Task: estimate the r2SCAN+rVV10 result for Cu$_{2}$AuBr$_{4}$ (space group No. 111).
Answer: magnetic moment per atom 0.00 Bohr magnetons per atom

Task: estimate the r2SCAN result for NbVMoFe (space group F-43m).
Answer: magnetic moment per atom 0.19 Bohr magnetons per atom

Task: estimate the r2SCAN+rVV10 result for PaI$_{2}$Br$_{2}$ (space group No. 55).
Answer: magnetic moment per atom 0.20 Bohr magnetons per atom

Q: What does r2SCAN give for GdAuOS (space group P2221)?
A: The magnetic moment per atom is 0.00 Bohr magnetons per atom.

Task: estimate the r2SCAN+U result for Li$_{2}$Fe$_{3}$PtO$_{8}$ (space group No. 166).
Answer: magnetic moment per atom 1.00 Bohr magnetons per atom

Q: What does r2SCAN+U give for barium manganese tantalate (Ba$_{3}$MnTa$_{2}$O$_{9}$) (space group No. 164)?
A: The magnetic moment per atom is 0.00 Bohr magnetons per atom.

Task: estimate the r2SCAN+U result for CaMnO2 (space group R-3m).
Answer: magnetic moment per atom 0.00 Bohr magnetons per atom

Q: What does r2SCAN give for Ce$_{5}$ThS$_{6}$ (space group No. 12)?
A: The magnetic moment per atom is 0.00 Bohr magnetons per atom.

Task: estimate the r2SCAN result for VRh$_{4}$Zn$_{2}$Ge (space group No. 123).
Answer: magnetic moment per atom 0.00 Bohr magnetons per atom

Q: What does r2SCAN+U give for nickel(III) sulfate (Ni$_{2}$(SO$_{4}$)$_{3}$) (space group No. 15)?
A: The magnetic moment per atom is 0.00 Bohr magnetons per atom.

Q: What does r2SCAN give for Ni$_{3}$RhPt$_{2}$ (space group No. 123)?
A: The magnetic moment per atom is 0.74 Bohr magnetons per atom.

Q: What does r2SCAN+U give for RbKNpBr$_{6}$ (space group No. 163)?
A: The magnetic moment per atom is 0.33 Bohr magnetons per atom.

Task: estimate the r2SCAN result for Mn5Ru3 (space group Cmmm).
Answer: magnetic moment per atom 0.42 Bohr magnetons per atom

Task: estimate the r2SCAN+U result for Ni$_{2}$FeAsO$_{6}$ (space group No. 146).
Answer: magnetic moment per atom 0.00 Bohr magnetons per atom

Task: estimate the r2SCAN result for Sc$_{3}$CuIn$_{2}$ (space group No. 123).
Answer: magnetic moment per atom 0.00 Bohr magnetons per atom

Q: What does r2SCAN give for TaMoCo6 (space group Pmm2)?
A: The magnetic moment per atom is 0.00 Bohr magnetons per atom.

Task: estimate the r2SCAN result for ZrTiAl$_{2}$ (space group No. 123).
Answer: magnetic moment per atom 0.00 Bohr magnetons per atom

Q: What does r2SCAN give for Eu$_{2}$OCl$_{3}$ (space group No. 12)?
A: The magnetic moment per atom is 2.17 Bohr magnetons per atom.

Q: What does r2SCAN give for Y$_{15}$Si$_{9}$C (space group No. 186)?
A: The magnetic moment per atom is 0.03 Bohr magnetons per atom.

Q: What does r2SCAN give for La$_{3}$Zn$_{4}$In$_{2}$ (space group No. 12)?
A: The magnetic moment per atom is 0.13 Bohr magnetons per atom.

Q: What does r2SCAN+rVV10 give for C6H10CuN8O6 (space group P-1)?
A: The magnetic moment per atom is 0.03 Bohr magnetons per atom.

Q: What does r2SCAN+U give for Na$_{3}$LiMn$_{2}$O$_{6}$ (space group No. 12)?
A: The magnetic moment per atom is 0.50 Bohr magnetons per atom.

Task: estimate the r2SCAN+rVV10 result for HgRuBr$_{6}$ (space group No. 12).
Answer: magnetic moment per atom 0.00 Bohr magnetons per atom

Task: estimate the r2SCAN result for Nb$_{2}$CoZn$_{3}$ (space group No. 194).
Answer: magnetic moment per atom 0.00 Bohr magnetons per atom

Q: What does r2SCAN give for LiCe$_{5}$S$_{8}$ (space group No. 82)?
A: The magnetic moment per atom is 0.36 Bohr magnetons per atom.

Task: estimate the r2SCAN+rVV10 result for NaRuCl$_{5}$ (space group No. 15).
Answer: magnetic moment per atom 0.00 Bohr magnetons per atom

Task: estimate the r2SCAN result for FePd$_{3}$Cu$_{2}$ (space group No. 65).
Answer: magnetic moment per atom 0.67 Bohr magnetons per atom

Q: What does r2SCAN give for Y$_{2}$CoRuSi$_{2}$ (space group No. 115)?
A: The magnetic moment per atom is 0.01 Bohr magnetons per atom.

Q: What does r2SCAN give for La$_{2}$CoRuAl$_{6}$ (space group No. 225)?
A: The magnetic moment per atom is 0.03 Bohr magnetons per atom.

Q: What does r2SCAN give for Co2Ge (space group P4/nmm)?
A: The magnetic moment per atom is 0.82 Bohr magnetons per atom.

Task: estimate the r2SCAN+rVV10 result for RbLiCe2S4 (space group Cmcm).
Answer: magnetic moment per atom 0.00 Bohr magnetons per atom

Q: What does r2SCAN give for HfFe (space group No. 221)?
A: The magnetic moment per atom is 0.00 Bohr magnetons per atom.